With DFT (r2SCAN), we obtain for Ni3Sn-type ZrNi3 a calculated band gap of 0.0 eV.
With hybrid DFT (HSE06), we obtain for the yttrium indium nitride YIn3N4 (Cm, No. 8) a calculated least direct gap of 1.38 eV.
Calculations on a (001) slab of radium strontium zirconium oxide RaSrZr2O6 (P4/mmm, No. 123) with DFT (r2SCAN) yield a surface energy of 1.1 J/m2.
With DFT (r2SCAN), we obtain for rhombohedral Ni3Se2 (R32, No. 155) a shear modulus of 54 GPa and a Young's modulus of 140 GPa.
With DFT (r2SCAN), we obtain for Sc2SeS2 (Fddd, No. 70) a shear modulus of 39 GPa and a Young's modulus of 97 GPa.
Calculations on the Dy-Co-Cu compound Dy4CoCu3 (Pmm2, No. 25) with DFT (r2SCAN) yield an energy of formation of -0.2 eV/atom.
With Boltzmann equation in the hybrid HSE06, we obtain for the strontium vanadium oxide SrV2O5 (Pmmn, No. 59) (temperature: 300) (remark: without scattering by spins) a mean lattice thermal conductivity at 300 K by the Boltzmann equation in HSE06 of 6.39 W/(m K), a lattice thermal conductivity in its worst direction at 300 K by the Boltzmann equation in HSE06 of 4.08 W/(m K) and a ratio of the best direction's lattice thermal conductivity to the worst's at 300 K by the Boltzmann equation in HSE06 of 2.11.
With DFT (r2SCAN), we obtain for InI2 (Pnna) a mean electron mass of 0.65 m_e.
With DFT (r2SCAN), we obtain for Y5Ge3 (P63/mcm) a ratio of the second-greatest to the greatest of the three principal plasma energies of 0.93, a share of sunlight that a flat surface absorbs of 53 %, a transmittance of daylight through a film 10 nm thick of 28.3 %, a plasmonic quality −ε1/ε2 at 555 nm of 0.00, a reflectance at 555 nm of 45 % and a contrast of the reflectance between polarisations at 555 nm of 3 points.
With DD-r2SCANH with spin-orbit coupling, we obtain for Mg2Si2As3P (C2) an excess of the least direct gap over the band gap by DD-r2SCANH of 0.00 eV.
Calculations on the Sc-Mg-Rh compound Sc3MgRh4 (R-3m, No. 166) with DFT (r2SCAN) yield a resistivity at 300 K of a square wire 8 nm wide in r2SCAN, with any correction for spin-orbit coupling of 24.2 μΩ cm, a Drude lifetime of the electrons at 300 K in r2SCAN, with any correction for spin-orbit coupling of 37.1 fs, a phonon-limited resistivity at 77 K by Ziman's formula in r2SCAN, with any correction for spin-orbit coupling of 0.73 μΩ cm, a plasma energy in r2SCAN, with any correction for spin-orbit coupling of 5.03 eV, a rise of the phonon-limited resistivity with temperature at 300 K in r2SCAN, with any correction for spin-orbit coupling of 0.372 % per K and a ratio of the highest to the lowest resistivity by direction in r2SCAN, with any correction for spin-orbit coupling of 1.02.
Calculations on the titanium selenide TiSe3 (P2_1/m, No. 11) with vdW-DF-cx yield a net moment of 0.0 μB/atom.
Calculations on Sr2LuPt7P3 (I-4m2) with DFT (r2SCAN) yield a volume of 18 Å³/atom.
With DFT (r2SCAN), we obtain for CsNa2AsO4 (I-42m, No. 121) a density of 3.94 g/cm³, an energy above competing phases of 29 meV/atom and a cohesive energy of 3.98 eV/atom.
With G0W0 from r2SCAN, we obtain for the yttrium zirconium nitride Y3ZrN4 (Cmmm, No. 65) (remark: a lower bound) a lifetime of holes at 2 eV by G0W0 of 32.9 fs and an inelastic mean free path of holes at 2 eV by G0W0 of 13.2 nm.
With r2SCAN+rVV10, we obtain for B1 HfC a density of 12.74 g/cm³, an energy above competing phases of -85 meV/atom, a cohesive energy of 8.32 eV/atom and a states at Fermi level of 0.12 per eV per atom. When it is measured, the density is 12.67 g/cm³ (NaCl type, X-ray density) and the cohesive energy is 8.05 eV per atom (cubic, atomization energy from thermochemical data at 298 K).